DFT results

gaseous CoCp(CO)(N2), name: carbonyl(cyclopentadienyl)(dinitrogen)cobalt by ωB97M-V without VV10//ωB97X-D3(BJ) (remark: not checked against measurements; a ground state's spin is unsure) → static electronic polarizability (αxx + αyy + αzz)/3 16.4 Å^3
freestanding HfO₂ membrane with (011) faces and 8 cation layers, derived from the polar oIII polymorph (Pca2_1), polar axis c, with 3 × (O replaced by NH) on each face per 37 Å² cell by r²SCAN on r²SCAN+rVV10 geometries (remark: not checked against measurements; sensitive to the arrangement of H) → vacuum level on the side the polarization points toward minus that on the opposite side -1.31 eV
an isolated pair of neutral Sr and Sn atoms, lowest electronic state found, relative to the separate atoms by scalar-relativistic CCSD(T) (remark: not checked against measurements) → E_int at R = 0.4 Å 5331.5 eV, E_int at R = 0.45 Å 3776.2 eV, E_int at R = 0.5 Å 2767.8 eV, E_int at R = 0.6 Å 1599.5 eV, E_int at R = 0.7 Å 965.6 eV, E_int at R = 0.8 Å 583.0 eV
TiN(001)/a-Al₂O₃/TiN(001) (+5.2 O/nm²), Ti atom (bonded to 4 N at 2.02 to 2.15 Å and 2 O at 2.03 to 2.22 Å; 2.2 Å from the defect's centre; in the electrode's outer plane) at an N vacancy (in the electrode's outer plane) in a stack by LAK ΔSCF on r²SCAN geometries (remark: atoms' shifts narrowly missed their lab check; one small model of the interface; the stack has a lower, rebuilt form; includes a wider rearrangement of the stack; atoms move off their sites) → change in the same atom's Ti 2p binding energy on introducing the defect -0.06 eV
IGZO in P2/m, #10, substitutional Tc on the Ga site, Ga and Zn ordered in rows, charge +3, spin 1/2, about Cs symmetry, nucleus: Tc with 5 O at 1.76 to 2.11 Å, part of the defect and with the most spin by r²SCAN on HSE06 geometries (remark: not checked against measurements) → quadrupole coupling eQVzz/h of ⁹⁹Tc 33.6 MHz
P42/nmc tetragonal ZrO₂, Sc on 6.25% of cation sites, compensating O vacancies on 1.56% of O sites, clamped to the polar phase's (111) plane at -1% biaxial strain, in its own lowest orientation, one quasi-random Zr30Sc2O63 cell by PBEsol (remark: the same calculation in r2SCAN+rVV10 missed its lab check) → mean static dielectric constant at fixed strain 49.9, static εzz at fixed strain, z along the film normal and the fourfold axis at about 55° to z 61.9, minimum principal value of the static relative permittivity tensor at fixed strain 20.9, intermediate principal component of the static permittivity tensor (clamped) 47.4, highest principal component of the static clamped-strain permittivity 81.5
single Co adatom on substrate-free graphene with a Stone-Wales defect by HSE06+rVV10 on r²SCAN+rVV10 geometries (remark: the same calculation in r2SCAN+rVV10 missed its lab check) → adsorption energy at the most stable site, relative to the isolated atom (positive = bound) 0.65 eV, energy of the transition state for crossing the sheet, with the free atom as zero 2.64 eV, ΔE at the most stable site, relative to an adatom on the defect-free sheet -0.38 eV, energy of the penetration transition state referenced to the adatom on the pristine sheet 2.91 eV
GaCl₃ on trimethylsilylated α-cristobalite SiO₂(101) (2.4 OSiMe3 and 2.4 OH per nm²), coverage 0.61 per nm², intact by RPBE-D3//r²SCAN+rVV10 (remark: not checked against measurements; distant slab atoms move, so it may depend on the cell's size; one of several forms of this termination; counts from the monomer, though the vapour can be largely dimers) → binding energy to the surface (negative if bound) -0.78 eV
formation of the O⁺ fragment ion from gaseous IrO₂Br⁺ by neutral loss of IrOBr by ωB97M-V//ωB97X-D3(BJ) (remark: not checked against measurements) → 0 K dissociation energy 8.22 eV
product complex in the CoCl + SiH₃Cl abstraction channel of the gas-phase CoCl₂ + SiH₃ reaction, triplet by PW6B95-D3(BJ)//ωB97X-D3(BJ) (remark: not checked against measurements) → enthalpy relative to the separated reactants at 298 K -173.4 kJ/mol
gaseous PdCpF, name: (cyclopentadienyl)fluoropalladium by ωB97M-V//ωB97X-D3(BJ) (remark: a ground state's spin is unsure) → C 2p contribution to the hole orbital after ionisation without geometry relaxation 51 %, Pd 4d contribution to the hole orbital after ionisation without geometry relaxation 36 %, F 2p contribution to the hole orbital after ionisation without geometry relaxation 8 %, RMS radius of the orbital vacated by vertical ionization 1.9 angstrom
Sn substitutional at the W site of freestanding single-layer 2H-WSe₂ by rev-vdW-DF2 (remark: a lower bound, as the guest's own compounds aren't counted; not checked against measurements) → E_form (neutral, W-rich, α-Sn reservoir) 4.19 eV, E_form (neutral, Se-rich, α-Sn reservoir) 2.71 eV